{"formula": "K3Ga3S3Te2Se", "sg": "P31m", "xc": "r2SCAN+D3(BJ)", "density of states within about 0.4 eV of the Fermi level [states/eV per atom]": 0.784}